Computed values

crystal, symmetry, method, calculated bandgap [eV]
TaNS, "R-3m, no. 166", PBEsol0, 2.14
In4AlAs3Sb2, "Cm, no. 8", HISS+SOC, 0.58